Simulation summary

Compound	Space group	Functional	DOS at the Fermi level [per eV per atom]
monoclinic KAgHgBr5	C2/c	r2SCAN+rVV10	0.23
tetragonal BaNiPdSb2	I-4m2	DFT-r2SCAN	0.47
tetragonal La2MnIr3As4	P-4m2	DFT-r2SCAN	0.39
La2Au4AlSi3	P-4m2	DFT-r2SCAN	0.31